formula & symmetry & functional & remark & energy of mixing from V3Sn and V3Al in the Pm-3n structure [meV/atom] \\
\hline
AlSn3V12 & Fm-3, No. 202 & OFR2 & doubtful: it includes the strain energy of another functional's geometry & -6.065 \\